compound & symmetry & theory & remark & enthalpy of mixing ΔH_mix from the Pmc21 end members WO₂Cl₂ and MoO₂Cl₂ [meV atom⁻¹] \\
\hline
MoWO4Cl4 & Pm & SevenNet-l3i5 (machine-learned potential) & doubtful: it includes the strain energy of another functional's geometry & 4.096 \\